First-principles data

| formula | space group | system | method | remark | result |
|---|---|---|---|---|---|
| cubic Al₂Lu | Fd3̄m, #227 | 0.2 at.% excess Al | PBEsol + transition-state theory with r²SCAN vibrations | the same calculation in r2SCAN missed its lab check on diffusion in compounds; a lower path may exist | local Arrhenius slope at 300 °C, as an activation energy, of the net-transport (not tracer) diffusivity of Lu 1.90 eV; log10 of the mass-transport (non-tracer) diffusion coefficient of Lu in cm²/s at 100 °C -30.1; log10 of the mass-transport (non-tracer) diffusion coefficient of Lu in cm²/s at 300 °C -21.2; log10 of the mass-transport (non-tracer) diffusion coefficient of Lu in cm²/s at 400 °C -18.7 |
| orthorhombic LuSi | Cmcm, #63 | stoichiometric crystal | PBEsol + transition-state theory with r²SCAN vibrations | the same calculation in r2SCAN missed its lab check on diffusion in compounds; a lower path may exist | local Arrhenius slope at 300 °C, as an activation energy, of the net-transport (not tracer) diffusivity of Lu in the b direction 5.19 eV; lg D of Lu parallel to b at 100 °C, mass-transport diffusivity rather than tracer diffusivity, D in cm² s⁻¹ -69.6; lg D of Lu parallel to b at 300 °C, mass-transport diffusivity rather than tracer diffusivity, D in cm² s⁻¹ -45.1; lg D of Lu parallel to b at 400 °C, mass-transport diffusivity rather than tracer diffusivity, D in cm² s⁻¹ -38.3 |